Computed values

According to r²SCAN, GdScFe4 (F-43m) (at 12 GPa) (remark: not the ground state) has a magnetic moment per atom of 2.4 Bohr magnetons per atom.
According to SevenNet-l3i5 (machine-learned potential), MnNiSb (F-43m) (lattice fixed to that of MnPtSb) has a lowest zone-center optical phonon frequency (negative if imaginary) of 106.0 cm⁻¹.